Computed values

## SiO2 on Si0.75Ge0.25(001) strained to Si, Si dangling bond (backed by two Si and one Ge, a model of the Pb1 centre) near the interface, 1.0 Å into the Si0.75Ge0.25 from interface 1, total charge 0, reaction: Si• + NH3 → Si-NH2 + H
RPBE + transition-state theory with a kT/h prefactor results
remark: one path at one site in one model; the bonds that change differ from those named; the released atom ends up bonded, not free; not checked against measurements
log10(kf/s⁻¹) with zero-point energy correction at 125 °C: -5.0
log10(kf/s⁻¹) with zero-point energy correction at 400 °C: 2.6

## V_O defect in the interface region of Al2O3 on In0.5Ga0.5As(110), 2.3 Å into the amorphous Al2O3 from interface 1, the upper (110) face of In0.5Ga0.5As against Al2O3, total charge +1, reaction: H in the O vacancy → the vacancy + H on a nearby anion
r2SCAN + transition-state theory with a kT/h prefactor results
remark: one path at one site in one model; not checked against measurements
log10(kf/s⁻¹) with zero-point energy correction at 125 °C: -14.2
log10(kf/s⁻¹) with zero-point energy correction at 400 °C: -2.9
log10 kr (s⁻¹, ZPE-corrected, T = 125 °C): 3.0
log10 kr (s⁻¹, ZPE-corrected, T = 400 °C): 7.3

## an O vacancy near the interface of SiO2 on Si(001), 5.9 Å into the amorphous SiO2 from interface 1, total charge 0, reaction: Si-Si + HCl → Si-Cl + H-Si
r2SCAN + transition-state theory with a kT/h prefactor results
remark: one path at one site in one model; may include a change elsewhere in the stack; not checked against measurements
log10(kf/s⁻¹) with zero-point energy correction at 125 °C: -10.9
log10(kf/s⁻¹) with zero-point energy correction at 400 °C: -1.0
log10 kr (s⁻¹, ZPE-corrected, T = 125 °C): -4.9
log10 kr (s⁻¹, ZPE-corrected, T = 400 °C): 2.6

## a Ge dangling bond (backed by three Ge) near the interface of HfO2 on Ge(001), 0.7 Å into the Ge from interface 2, the lower (001) face of Ge against HfO2, total charge 0, reaction: Ge-H → bare Ge + H on a nearby anion
HISS + transition-state theory with a kT/h prefactor results
remark: one path at one site in one model; not checked against measurements
log10(kf/s⁻¹) with zero-point energy correction at 125 °C: 1.6
log10(kf/s⁻¹) with zero-point energy correction at 400 °C: 6.5
log10 kr (s⁻¹, ZPE-corrected, T = 125 °C): -6.3
log10 kr (s⁻¹, ZPE-corrected, T = 400 °C): 1.8

## SiO2 on Si0.5Ge0.5(001) strained to Si, Si dangling bond (backed by two Si and one Ge, a model of the Pb1 centre) near the interface, 1.0 Å into the Si0.5Ge0.5 from interface 1, total charge 0, reaction: Si• + H2O → Si-OH + H
r2SCAN + transition-state theory with a kT/h prefactor results
remark: one path at one site in one model; the released atom ends up bonded, not free; an end point may not be fully relaxed; not checked against measurements
log10(kf/s⁻¹) with zero-point energy correction at 125 °C: -6.3
log10(kf/s⁻¹) with zero-point energy correction at 400 °C: 1.8

## near-interface Ga dangling bond with three N back-bonds at SiO2 on both polar faces of Al0.25Ga0.75N, 0.6 Å into the Al0.25Ga0.75N from interface 1, the metal face, (0001), of Al0.25Ga0.75N against SiO2, total charge 0, reaction: Ga• + H2O → Ga-OH + H
HSE06 + transition-state theory with a kT/h prefactor results
remark: one path at one site in one model; the released atom ends up bonded, not free; not checked against measurements
log10(kf/s⁻¹) with zero-point energy correction at 125 °C: -8.2
log10(kf/s⁻¹) with zero-point energy correction at 400 °C: 0.6

## a Si dangling bond (backed by three Si) near the interface of Al2O3 on Si(001), 0.5 Å into the Si from interface 2, the lower (001) face of Si against Al2O3, total charge 0, reaction: Si-H + H′2 → Si-H′ + HH′
HSE06 + transition-state theory with a kT/h prefactor results
remark: one path at one site in one model; this method missed its lab check
log10(kf/s⁻¹) with zero-point energy correction at 125 °C: -19.2
log10(kf/s⁻¹) with zero-point energy correction at 400 °C: -5.9
log10 kr (s⁻¹, ZPE-corrected, T = 125 °C): -18.1
log10 kr (s⁻¹, ZPE-corrected, T = 400 °C): -5.2

## intact Si-Si bond near the interface of SiO2 atop strain-relaxed Si0.25Ge0.75(001), 0.7 Å into the Si0.25Ge0.75 from interface 2, total charge 0, reaction: Si-Si + H2O → Si-OH + H-Si
RPBE + transition-state theory with a kT/h prefactor results
remark: one path at one site in one model; the bonds that change differ from those named; the reactants have a lower arrangement; not checked against measurements
log10(kf/s⁻¹) with zero-point energy correction at 125 °C: -6.0
log10(kf/s⁻¹) with zero-point energy correction at 400 °C: 2.0

## O vacancy near the interface of HfO2/SiO2 on Si(001) (model 2), 0.5 Å into the Si from interface 1, the upper (001) face of Si against SiO2, total charge 0, reaction: Si-Si + H2O → Si-OH + H-Si
HSE06 + transition-state theory with a kT/h prefactor results
remark: one path at one site in one model; not checked against measurements
log10(kf/s⁻¹) with zero-point energy correction at 125 °C: -4.4
log10(kf/s⁻¹) with zero-point energy correction at 400 °C: 2.9
log10 kr (s⁻¹, ZPE-corrected, T = 125 °C): -8.0
log10 kr (s⁻¹, ZPE-corrected, T = 400 °C): 0.8

## an O vacancy near the interface of nitrided SiO2 on the polar faces of 4H-SiC, 2.1 Å into the amorphous SiO2 from interface 1, the Si face, (0001), of 4H-SiC against nitrided SiO2, total charge 0, reaction: Si-Si + H2O → Si-OH + H-Si
r2SCAN + transition-state theory with a kT/h prefactor results
remark: one path at one site in one model; not checked against measurements
log10(kf/s⁻¹) with zero-point energy correction at 125 °C: 4.5
log10(kf/s⁻¹) with zero-point energy correction at 400 °C: 8.1
log10 kr (s⁻¹, ZPE-corrected, T = 125 °C): -20.2
log10 kr (s⁻¹, ZPE-corrected, T = 400 °C): -6.5

## V_N defect in the interface region of Al2SiO5 on GaN(0001), 6.2 Å into the GaN from interface 2, the N face, (000-1), of GaN against Al2SiO5, total charge +2, reaction: H in the N vacancy → the vacancy + H on a nearby anion
HSE06 + transition-state theory with a kT/h prefactor results
remark: one path at one site in one model; not checked against measurements
log10(kf/s⁻¹) with zero-point energy correction at 125 °C: -16.5
log10(kf/s⁻¹) with zero-point energy correction at 400 °C: -4.2

## unsaturated Si bond (backing atoms Ge, Ge, O) in the vicinity of the boundary between HfO2/SiO2 and Si0.75Ge0.25(001) constrained to the Si in-plane lattice parameter, 0.4 Å into the Si0.75Ge0.25 from interface 4, the lower (001) face of Si0.75Ge0.25 against SiO2, total charge +1, reaction: Si-H → H in one of that atom's back bonds
r2SCAN + transition-state theory with a kT/h prefactor results
remark: one path at one site in one model; a carrier stays in the bands, so the reacting atoms have another charge; the same calculation in HSE06 missed its lab check
log10(kf/s⁻¹) with zero-point energy correction at 125 °C: -10.4
log10(kf/s⁻¹) with zero-point energy correction at 400 °C: -0.7

## O vacancy near the interface of the (001) face of monoclinic HfO2 on amorphous SiO2, 1.7 Å into the monoclinic HfO2 from interface 2, total charge +1, reaction: H in the O vacancy → the vacancy + H on a nearby anion
HSE06 + transition-state theory with a kT/h prefactor results
remark: one path at one site in one model; not checked against measurements
log10(kf/s⁻¹) with zero-point energy correction at 125 °C: -21.3
log10(kf/s⁻¹) with zero-point energy correction at 400 °C: -7.1
log10 kr (s⁻¹, ZPE-corrected, T = 125 °C): 4.3
log10 kr (s⁻¹, ZPE-corrected, T = 400 °C): 8.1

## Si dangling bond back-bonded to two Si and one O near the HfO2/Si(001) interface, 0.4 Å into the Si from interface 1, the upper (001) face of Si against HfO2, total charge 0, reaction: Si-F + H2O → Si-OH + HF
r2SCAN+rVV10 + transition-state theory with a kT/h prefactor results
remark: one path at one site in one model; an end point may not be fully relaxed; more than one step, with one saddle converged; not checked against measurements
log10(kf/s⁻¹) with zero-point energy correction at 125 °C: 5.1
log10(kf/s⁻¹) with zero-point energy correction at 400 °C: 8.5